PBEsol predicts that AlFe3Si2 (P4/mmm) has a V/N of 10.6 Å^3/atom.
r2SCAN+rVV10 predicts that Li3BiBr6 (C2) has a net magnetization of 0.00 Bohr magnetons per atom.